compound & space group & case & theory & remark & result \\
\hline
Ga3B4N4P3 & R3m & at 3 GPa & r2SCAN+rVV10 & - & volumetric strain -2.658 % \\
CuIn3La4 & P4/mmm, #123 & - & PET-OMat-S (machine-learned potential) & - & C44 28.24 GPa; Hill-averaged Poisson ratio 0.327; polycrystalline longitudinal sound velocity 3.234 km/s; polycrystalline transverse sound velocity 1.639 km/s; ΘD (elastic) 177.5 K \\
NZn & F-43m, #216 & on the lattice of CoN & WC & - & theoretical band gap 0.00 eV \\
Pb3S2Te & P63mc, #186 & - & SevenNet-0 (machine-learned potential) & without LO-TO splitting & highest phonon wavenumber at q = 0 (without LO–TO splitting) 217 cm⁻¹ \\
ordered InP0.5Sb0.5 & P-4m2, #115 & at 1.5 GPa & optB88-vdW & doubtful & density of states within about 0.2 eV of the Fermi energy 0.395 states/eV per atom \\
MnCo6 & C2/m & - & SevenNet-l3i5 (machine-learned potential) & - & compression modulus 76 GPa \\
BaCu2Ge2Y & P-3m1, #164 & - & PET-OMat-S (machine-learned potential) & without LO-TO splitting & highest phonon wavenumber at q = 0 (without LO–TO splitting) 193 cm⁻¹ \\
C5Si2Ti2W & P3m1, #156 & - & DFT (LDA) & - & density of states within about 0.2 eV of the Fermi energy 0.385 states/eV per atom \\
Ag2AlF6Na & Fm-3m, #225 & - & hybrid DFT (HSE06) & - & theoretical direct band gap 4.790 eV \\
Y4CGa2 & I4/mmm & - & DFT (r2SCAN) & - & unit cell dimension a 4.885 angstrom; unit cell dimension c 14.13 angstrom; mass density 4.995 g/cc; nearest-neighbor distance averaged over all atoms 2.568 angstrom \\
SmAg2Zn & C2/c & - & DFT-PBEsol & - & average volume per atom 20.5 A^3/atom \\
FeHgLa2O6 & R-3, #148 & R-3 order with 57% unlike pairs & SOGGA11 & doubtful & total magnetic moment per atom 0.20 μB/atom \\